First-principles data

Q: What does LC-ωPBE-D3(BJ)/SMD//B3LYP-D4 give for the aqueous-phase attack of the H₂F₃⁻ ion that cleaves the Si–N bond of SiH(OH)₂-NHSiH₃ (a cluster representing silicon nitride) (microsolvated by 3 extra waters, 1 mol/L etchant, associative route) (remark: this method missed its lab check; ωB97M-V's Si-N barriers are far below those from measured etch rates)?
A: The largest free energy barrier at 25 °C measured from the reactants or any preceding minimum is 50.4 kJ/mol and the log10 of the per-bond transition state theory rate in s⁻¹ at 25 °C in 1 M etchant is 4.0.

Q: What does r2SCAN molecular dynamics give for one impact of a neutral 25 eV Ar atom on hydroxylated m-HfO₂(-111) slab, 2.3 OH nm⁻² terminal and 2.3 OH nm⁻² bridging, after exchanging 4.6 OH per nm² for F (perpendicular incidence, path 1.81 Å from one O lying 0.2 Å below the top and 0.91 Å from a second O lying 1.0 Å below the top, slab temperature 0 K, depths referenced to the highest host atom, positive downward) (remark: one trajectory, not a mean)?
A: The Ek(slab) after 45.9 fs is 9.57 eV, the Ek(slab) after 87.1 fs is 8.84 eV, the Ek(slab) after 120 fs is 6.99 eV, the Ek(slab) after 135 fs is 6.90 eV, the Ek(slab) after 165 fs is 9.76 eV and the Ek(slab) after 206.1 fs is 10.27 eV.